First-principles data

Task: estimate the HSE06 at r2SCAN's lattice result for the fluorine–zinc complex (Fᵢ–Zn_Si) in diamond cubic silicon (charge state -1, C1 symmetry).
Answer: defect bond length d_F-Si from a single-k-point calculation in the 64-site supercell 1.631 Å

Q: What does HISS give for a-InGaZnO₄ with interstitial O (at a site where it rests at charge 0 as a peroxide ion, with O bonded to Ga at 1.94 Å, Ga at 2.32 Å, and O bonded to Ga at 1.89 Å, Zn at 2.27 Å, Zn at 2.36 Å) (remark: a learned potential made the glass; not checked against measurements, and a related check on crystals missed; one site in one model)?
A: The (0/2−) charge transition level below the CBM is 1.52 eV and the (0/2−) charge transition level above the VBM is 1.97 eV.